HSE06-D3(BJ)//r2SCAN+rVV10 with a ωB97M-V cluster correction run on (101) face of α-cristobalite (SiO2) bearing 4.9 single silanols (≡Si–OH) per square nanometre, reaction O-SiH2(NHtBu)* + N2O → O-SiH(NHtBu)(OH)* + N2 (oxidant's insertion; following O-H* + SiH2(NHtBu)2 → O-SiH2(NHtBu)* + tBuNH2; the grafted Si is bonded to one O of the surface), 1.63 nm² supercell (remark: not checked against measurements; a lower path may exist) finished: intrinsic activation energy (adsorbed state to transition state) = 2.12 eV, ΔETS (vs. separated reactants) = 1.83 eV, transition-state energy relative to the adsorbed products = 6.78 eV, maximum rise in energy from any state to a later one on the full reaction and desorption profile = 2.12 eV
RPBE//r2SCAN+rVV10 run on otherwise clean Ge(001)-2×1, reaction SiCl3* → SiCl2* + Cl* (decomposition of an adsorbed fragment; the group's Cl moves to a surface Ge atom that is two bonds from its site, and its Si atom bonds to a surface Ge atom that is two bonds from its site) at the two atoms of one dimer (Ge-SiCl3 and Ge-Cl), 2.56 nm² cell (remark: r2SCAN+rVV10 missed its lab check on barriers; a state with two lone dangling bonds may have a lower, spin-polarized form; the saddle may be that of another motion) finished: activation energy (largest minimum-to-saddle rise) = 1.16 eV, activation energy of the reverse step, largest rise from a minimum to a saddle = 0.52 eV
r2SCAN+rVV10 run on β-Si3N4(0001) with 6.0 NH2 and 6.0 NH per nm², reaction N-Ta(NMe2)4* + N2H4 → N-Ta(NMe2)3(NHNH2)* + HNMe2 (co-reactant's ligand exchange; following N-H* + Ta(NMe2)5 → N-Ta(NMe2)4* + HNMe2; the grafted Ta is bonded to one NH of the surface), 1.50 nm² cell (remark: this method missed its lab check on barriers; a higher saddle may lie on the way) finished: intrinsic activation energy (adsorbed state to transition state) = 1.24 eV, ΔETS (vs. separated reactants) = 0.65 eV, transition-state energy relative to the adsorbed products = 0.45 eV, maximum rise in energy from any state to a later one on the full reaction and desorption profile = 1.24 eV
rev-vdW-DF2//r2SCAN+rVV10 run on H-terminated Si(100)-(2×1) (one H per dimer atom), etch step (*Si)2(*SiH)SiF + HF(g) → (*Si)(*SiH)SiF2 + *SiH (HF breaking the Si-Si back bond; doped with P; P in place of a subsurface Si, two bonds from the site), 1.18 nm² surface cell (remark: r2SCAN+rVV10 missed its lab check on barriers; a state is metallic, and so sensitive to the k-mesh; for very heavy doping, and the dopant's effect is uncertain by about 0.1 eV) finished: barrier height ΔE‡ above the adsorbed pre-reaction complex = 1.50 eV, ΔETS vs. isolated reactants = 1.14 eV, reverse activation energy = 1.70 eV